hybrid DFT (HSE06) predicts that a complex of a F-on-O substitution and a N-on-O substitution in hafnium(IV) oxide [Pca21] (charge +1, spin 1/2, on the O site with 3 Hf at a mean 2.10 Å and the O site with 3 Hf at a mean 2.10 Å, about C1 symmetry, nucleus: Hf with 1 N at 2.10 Å and 6 O at 2.13 to 2.22 Å, 2.1 Å from the atom with the most spin) (remark: the electron may be partly the host's own) has an atomic spin population (Voronoi partitioning) of -0.002 electrons, a spin-up minus spin-down s occupation in the atom's PAW sphere of -0.001 electrons, a p contribution to the site's PAW-sphere spin magnetisation of -0.001 electrons and a d-orbital spin population in the atom's PAW sphere of -0.004 electrons.